HfO4Zr (Pc, monoclinic), W-vacancy pair (W_Hf–V_O), polar orthorhombic phase, Hf and Zr in alternate (001) planes, charge -1, spin 1/2, on the O site with 1 Hf and 2 Zr at a mean 2.11 Å, about C1 symmetry, nucleus: W with 5 O at 2.02 to 2.28 Å and 1 Zr at 2.81 Å, part of the defect and with the most spin by PBEsol on HSE06 geometries (remark: transition-metal guests' couplings missed their lab check; this charge is never the stable one; the ground state is unsure; the orbital term is left out, and may be large; the isotropic part lacks core polarization) => axial ¹⁸³W hyperfine coupling b (A∥ = a + 2b) -20.8 MHz
monoclinic HfO2 (P21/c), Si on Hf's site next to W on Hf's site, charge -1, spin 1/2, about C1 symmetry, nucleus: W with 7 O at 2.04 to 2.18 Å, part of the defect and with the most spin by r²SCAN on HSE06 geometries (remark: transition-metal guests' couplings missed their lab check; may be spin-contaminated; the orbital term is left out, and may be large; the isotropic part lacks core polarization; in a test radical the isotropic part was over 25% off the all-electron value) => axial ¹⁸³W hyperfine coupling b (A∥ = a + 2b) -15.8 MHz